[DFT-r2SCAN] PuBe13 (space group Fm-3c): size of the spin moment per plutonium atom with spin-orbit interaction included = 4.50 Bohr magnetons
[DFT-r2SCAN] Al2PtNiCo2Mn2 (space group P-4m2): size of the spin moment per manganese atom with spin-orbit interaction included = 3.45 Bohr magnetons, size of the spin moment per cobalt atom with spin-orbit interaction included = 1.40 Bohr magnetons, size of the spin moment per nickel atom with spin-orbit interaction included = 0.66 Bohr magnetons, size of the spin moment per platinum atom with spin-orbit interaction included = 0.21 Bohr magnetons, net spin moment with SOC = 10.02 μB per formula unit
[r2SCAN+rVV10] Yb2Cu3(TeO3)4Cl4 (space group P-1): size of the spin moment per ytterbium atom with spin-orbit interaction included = 0.84 Bohr magnetons, size of the spin moment per copper atom with spin-orbit interaction included = 0.63 Bohr magnetons
[DFT-r2SCAN] NiIr3 (space group C2/m): size of the spin moment per nickel atom with spin-orbit interaction included = 0.65 Bohr magnetons, size of the spin moment per iridium atom with spin-orbit interaction included = 0.12 Bohr magnetons, net spin moment with SOC = 0.96 μB per formula unit
[r2SCAN+U] BiScCr2O6 (space group R3): size of the spin moment per chromium atom with spin-orbit interaction included = 2.42 Bohr magnetons
[DFT-r2SCAN] TaAgBa2O6 (space group Fm-3m): size of the spin moment per silver atom with spin-orbit interaction included = 0.64 Bohr magnetons
[r2SCAN+rVV10] SnPuTl2Te4 (space group P2/m): size of the spin moment per plutonium atom with spin-orbit interaction included = 4.60 Bohr magnetons
[DFT-r2SCAN] Ir2V2Y (space group I4/mmm): size of the spin moment per vanadium atom with spin-orbit interaction included = 0.57 Bohr magnetons
[DFT-r2SCAN] Pt3Pd2Rh3 (space group C2/m): size of the spin moment per palladium atom with spin-orbit interaction included = 0.12 Bohr magnetons, size of the spin moment per platinum atom with spin-orbit interaction included = 0.11 Bohr magnetons, net spin moment with SOC = 1.31 μB per formula unit
[r2SCAN+rVV10] Nb2TaSe4S2 (space group Cm): size of the spin moment per tantalum atom with spin-orbit interaction included = 0.00 Bohr magnetons
[r2SCAN+rVV10] Pu3SeI7 (space group P3m1): size of the spin moment per plutonium atom with spin-orbit interaction included = 4.64 Bohr magnetons, net spin moment with SOC = 14.59 μB per formula unit
[r2SCAN+U+rVV10] Mn2PbCs3Cl9 (space group P-3m1): size of the spin moment per manganese atom with spin-orbit interaction included = 4.46 Bohr magnetons
[DFT-r2SCAN] Pd4MnMg2Sb (space group R-3m): size of the spin moment per manganese atom with spin-orbit interaction included = 4.25 Bohr magnetons
[DFT-r2SCAN] Pb3MnLa5 (space group Pbcm): size of the spin moment per manganese atom with spin-orbit interaction included = 4.34 Bohr magnetons, net spin moment with SOC = 1.98 μB per formula unit
[DFT-r2SCAN] NpCsF5 (space group C2/c): size of the spin moment per neptunium atom with spin-orbit interaction included = 2.40 Bohr magnetons
[DFT-r2SCAN] ZnPt2V (space group P4/mmm): size of the spin moment per vanadium atom with spin-orbit interaction included = 1.52 Bohr magnetons